DFT results

Within MACE-MPA-0 (machine-learned potential), monoclinic Tl2BaSn2Te4 (C2/m, monoclinic) (-1.5% axial strain in the [010] direction) is found to have an E(ε) − E(0) of 0.740 meV atom⁻¹ and a uniaxial stress σ (positive in tension) of -0.423 GPa.